Computed values

Formula, Symmetry, System, Functional, Remark, Result
CaSnSe2, "P4/mmm, #123", -, optB88-vdW, -, highest zone-centre vibration of the computed cell 173.9 cm⁻¹
TiGeO4, "I-4m2, #119", superlattice with a 1 + 1 repeat, DFT (PBEsol), -, highest zone-centre vibration of the computed cell 743.3 cm⁻¹
ordered Ba0.5Sr0.5PbO3, "I-42m, #121", -, MACE-MPA-0 (machine-learned potential), -, highest zone-centre vibration of the computed cell 616.3 cm⁻¹
Si2S3O, "C2, #5", -, DFT (PBEsol), -, highest zone-centre vibration of the computed cell 936.5 cm⁻¹; energy of mixing from SiS2 and SiO2 in the I-42d structure 66.46 meV/atom
ordered In0.5Ga0.5As0.25P0.75, "Pm, #6", -, PET-OMat-S (machine-learned potential), -, highest zone-centre vibration of the computed cell 344.2 cm⁻¹
wurtzite MgSe, "P6_3mc, #186", -, DFT (PBEsol), -, highest zone-centre vibration of the computed cell 303.3 cm⁻¹
cubic double perovskite Sr2IrNiO6, -, -, DFT (PBEsol), -, highest zone-centre vibration of the computed cell 749.8 cm⁻¹; largest spin moment on one atom 1.711 μB
Cu2SnSTeSe, "P2_1, #4", -, r2SCAN meta-GGA, -, highest zone-centre vibration of the computed cell 277.5 cm⁻¹; energy of mixing from Cu2SnSSe2 and Cu2SnSTe2 in the Cmc21 structure 5.209 meV/atom
SiSe2O6, P21/c, -, r2SCAN meta-GGA, -, highest zone-centre vibration of the computed cell 888.0 cm⁻¹
Ta2TiNi6Al3, "Immm, #71", -, EAM (force field), -, highest zone-centre vibration of the computed cell 307.6 cm⁻¹; energy of mixing from TiNi2Al and TaNi2Al in the Fm-3m structure -18.05 meV/atom
ordered Pb2CdSe0.5S1.5Te, "Cm, #8", -, r2SCAN meta-GGA, -, highest zone-centre vibration of the computed cell 214.0 cm⁻¹; energy of mixing from Pb2CdSe2Te and Pb2CdS2Te in the P3m1 structure 3.709 meV/atom
AuCrS2, R-3m, -1% biaxial strain in the (10-10) plane, DFT (PBEsol), -, "highest zone-centre vibration of the computed cell 437.2 cm⁻¹; largest spin moment on one atom 2.660 μB; energy relative to the unstrained cell 2.683 meV/atom; mean in-plane stress, positive in tension -2.366 GPa"
Ti3Au2Pb, P4/mmm, -, MACE-MPA-0 (machine-learned potential), -, highest zone-centre vibration of the computed cell 201.8 cm⁻¹
AuAlSe2, "Pccm, #49", -, vdW-DF3-opt1, -, highest zone-centre vibration of the computed cell 426.4 cm⁻¹
scheelite-type YVO4, -, -, r2SCAN meta-GGA, -, highest zone-centre vibration of the computed cell 847.4 cm⁻¹
HfTiS6, Pm, -, r2SCAN+D3(BJ), -, highest zone-centre vibration of the computed cell 576.2 cm⁻¹; energy of mixing from HfS3 and TiS3 in the P21/m structure 11.46 meV/atom
ordered GeTe1.75Se0.25, "P3m1, #156", -, MACE-MPA-0 (machine-learned potential), -, highest zone-centre vibration of the computed cell 164.4 cm⁻¹
PbGe3Te8, "P422, #89", -, PET-MAD-S 1.6 (machine-learned potential), -, highest zone-centre vibration of the computed cell 169.7 cm⁻¹
fergusonite LuNbO4, "C2/c, #15", -, DFT (PBEsol), -, highest zone-centre vibration of the computed cell 799.7 cm⁻¹
BaSrLaNbO6, "Cm, #8", -, r2SCAN+D3(BJ)-ATM, -, highest zone-centre vibration of the computed cell 763.9 cm⁻¹
HfSeHI, "Cm, #8", -, r2SCAN+D3(BJ), -, highest zone-centre vibration of the computed cell 1094 cm⁻¹
FeF4, "Cmmm, #65", uniaxially strained by +1.5% along [100], rVV10, not the ground state; doubtful: the cell may not be fully relaxed, "highest zone-centre vibration of the computed cell 744.2 cm⁻¹; largest spin moment on one atom 3.014 μB; energy relative to the unstrained cell 0.053 meV/atom; uniaxial stress, positive in tension -0.091 GPa"
Sr3As2O8, "R-3m, #166", -, r2SCAN meta-GGA, -, highest zone-centre vibration of the computed cell 877.0 cm⁻¹
BaCuAgO2, "C2/c, #15", -, HSE06 hybrid DFT, -, highest zone-centre vibration of the computed cell 607.9 cm⁻¹; energy of mixing from BaCu2O2 and BaAg2O2 in the I41/amd structure -9.153 meV/atom
MgCd2Se3, Cmc21, -, r2SCAN meta-GGA, -, highest zone-centre vibration of the computed cell 280.1 cm⁻¹
Ba2P, "I4/mmm, #139", -, DFT (PBEsol), -, highest zone-centre vibration of the computed cell 221.1 cm⁻¹
Sr3CaSe4, Cmmm, -, PBEsol0+SOC, -, highest zone-centre vibration of the computed cell 205.2 cm⁻¹
Cs2NaLi3F6, "C2, #5", -, r2SCAN+D3(BJ)-ATM, -, highest zone-centre vibration of the computed cell 539.4 cm⁻¹
CsRb2At3, P-3m1, -, DFT (PBEsol), -, highest zone-centre vibration of the computed cell 80.52 cm⁻¹
HfTi2S6, "C2/m, #12", -, rVV10, -, highest zone-centre vibration of the computed cell 346.2 cm⁻¹
Sc2InAuO6, P-1, -, r2SCAN meta-GGA, -, highest zone-centre vibration of the computed cell 668.1 cm⁻¹; energy of mixing from Sc3AuO6 and In3AuO6 in the P-1 structure 1.824 meV/atom
TaCoSi, F-43m, -, DFT (PBEsol), -, highest zone-centre vibration of the computed cell 371.4 cm⁻¹